Simulation summary

Na2MgC2O6 in No. 148 was studied in r²SCAN (remark: without LO-TO splitting), where its ω_max(Γ) equals 1451 cm-1.
rhombohedral barium titanate in No. 160 ((0001) plane strained biaxially by +3%) was studied in WC, where its ΔE vs. the undeformed cell equals 21.59 meV per atom and its mean in-plane normal stress in the tension-positive convention equals 8.339 GPa.
HfSiN2O in P21 was studied in MACE-MPA-0 (machine-learned potential), where its E_form equals -1.9 eV per atom.
Within GGA-PBE, Ga2AlN3 in No. 186 (remark: without LO-TO splitting) is found to have an ω_max(Γ) of 785 cm-1.
Within GGA-PBEsol, Hf2NbO6 in No. 164 ((0001) plane strained biaxially by -1.5%) is found to have a mean atomic volume of 10 Å³ per atom.
Tm6Ni2Sn in No. 71 was studied in GGA-PBE, where its E_form equals -0.4 eV per atom.
ScInGa2O6 in No. 146 ((0001) plane strained biaxially by +2.25%) was studied in GGA-PBEsol, where its effective mass of electrons equals 0.27 m₀.
rock-salt lead selenide (P = 0.5 GPa) was studied in GGA-PBEsol, where its cell parameter a equals 6.084 Å, its D_calc equals 8.439 g/cm³, its average nearest-neighbor distance equals 3.042 Å, its minimum distance from Pb to its nearest neighbors equals 3.042 Å, its maximum distance from Pb to its first-shell neighbors equals 3.042 Å and its dilatation ΔV/V equals -0.917 %. As measured, PbSe (Fm-3m) at ambient pressure has a = 6.147 Å (300 K). As measured, PbSe (rock salt, Fm-3m) at ambient pressure has a density of 8.3 g/cm³ (300 K).
HfVS4 in Pc was studied in GGA-PBEsol, where its maximum atom-resolved spin moment equals 1.085 μB.
Sr2In2AlPb in No. 156 ([1-100] axis strained uniaxially by +3.6%) was studied in GGA-PBEsol, where its near-Fermi-level density of states (DOS, window half-width ≈ 0.2 eV) equals 0.538 states/eV per atom.
ordered InSe0.5S0.5 in No. 8 (ordered Cm structure with 67% unlike-atom pairs) was studied in PBE+D3(BJ), where its calculated bandgap energy equals 0.5 eV.
Sc3Y2AlN6 in P3m1 was studied in GGA-PBEsol (remark: doubtful: it includes the strain energy of another functional's geometry), where its E_form equals -1.6 eV per atom.
Sc2CoZrO6 in No. 225 was studied in MACE-MPA-0 (machine-learned potential), where its wavenumber of the lowest-lying optical phonon at the Brillouin zone centre (negative if imaginary) equals -341.2 cm-1.
Within HSE06@PBE, BaPbZr2O6 in I4mm is found to have a calculated bandgap energy of 5.0 eV.
rhombohedral LaAlO3 in R-3c (on the lattice of DyAlO3) was studied in HSE, where its calculated bandgap energy equals 5.4 eV. Experimentally, unstrained LaAlO3 (perovskite, R-3c) has a band gap of 5.6 eV.
Within PET-OMAD-S (machine-learned potential), Sr2CdAlBi4 in No. 119 is found to have a mean atomic volume of 29 Å³ per atom.
Within DFT-LDA, ZrO2 in P42/nmc (-4.5% biaxial strain in the (100) plane, other dimensions held) (remark: doubtful) is found to have a hole effective mass (harmonic mean over directions) of 1.025 m₀.
IrMoO5 in No. 38 ((001) plane strained biaxially by +2.4%) was studied in MACE-MPA-0 (machine-learned potential), where its ΔE vs. the undeformed cell equals 18.62 meV per atom and its mean in-plane normal stress in the tension-positive convention equals 8.686 GPa.
Within GGA-PBE, L12 AuCu3 in No. 221 (in the PdCu3 lattice) is found to have a near-Fermi-level density of states (DOS, window half-width ≈ 0.2 eV) of 0.283 states/eV per atom, a VRH shear modulus G of 57.09 GPa, a Hill-averaged Young's modulus of 154.9 GPa, a c11 of 224.4 GPa, a c12 of 158.1 GPa and a c44 of 82.17 GPa. In experiments on unstrained AuCu3 (L1_2, Pm-3m), the C12 is 135 GPa (single crystal, 298 K). In experiments on unstrained AuCu3 (Pm-3m), the C11 is 190.7 GPa (single crystal) and the C44 is 66.3 GPa (single crystal). In experiments on unstrained AuCu3 (fcc, Fm-3m), the Young's modulus is 114.74 GPa (polycrystal).
Co6Pd in No. 12 ((001) biaxial strain, ε∥ = +2.4%, ε⊥ = 0) was studied in GGA-PBEsol, where its calculated bandgap energy equals 0.0 eV.
La7Co3 in No. 186 was studied in MACE-MPA-0 (machine-learned potential), where its c44 equals 14.30 GPa, its Poisson's ratio (Hill) equals 0.343, its aggregate compressional wave velocity VP equals 3.011 km s⁻¹, its transverse sound velocity vt of the polycrystalline aggregate equals 1.471 km s⁻¹ and its elastic-constant Debye temperature TD equals 162.3 K.
Within GGA-PBE, TiCrCN in No. 160 (remark: not the ground state) is found to have a near-Fermi-level density of states (DOS, window half-width ≈ 0.2 eV) of 0.645 states/eV per atom, an average Fermi velocity of 2.757 10⁵ m/s and a spin polarisation near the Fermi level of 43.58 %.
Within GGA-PBE, Cs2Ni2Cl3I3 in No. 8 ([001] axis strained uniaxially by +0.5%) is found to have a magnetic moment of 0.4 μB/atom.
Within GLLB-SC, In2AlAsSb2 in No. 44 (P = 3 GPa) is found to have a calculated bandgap energy of 0.8 eV.